Computed values

MACE-MPA-0 (machine-learned potential) gives CoPd4Ga5 in P4/mmm a shear modulus (Hill average) of 25.92 GPa, a Young's modulus (Hill average) of 72.90 GPa, an elastic constant C11 of 153.0 GPa, an elastic constant C12 of 106.0 GPa, an elastic constant C13 of 126.2 GPa and an elastic constant C33 of 151.6 GPa.
GLLB-SC gives chalcopyrite MgGeAs2 ((100) in-plane biaxial strain of +2.4%, no out-of-plane cell relaxation) a calculated smallest direct gap of 1.312 eV.
AM05 predicts that scheelite-type CaSeO4 has a hole mass (harmonic mean over directions) of 6.441 m_e.
HSE predicts that ReO3 in P6/mmm (on the lattice of WO3) has a lowest optical phonon at the zone centre (negative if imaginary) of 79.19 cm⁻¹.
HSE predicts that Ca6MoW3O18 in R3 has a calculated band gap of 4.6 eV.
GGA-PBEsol gives Cd2InVAs4 in I-4 (+1.5% biaxial strain parallel to (001)) a volume of 26 Å³ per atom.
HSE gives Hf4ZrAg5 in P4/mmm (remark: doubtful) a density of states within about 0.2 eV of the Fermi level of 0.845 states/eV per atom.
GGA-PBEsol gives Y5P4S in Immm a bulk modulus of 94 GPa.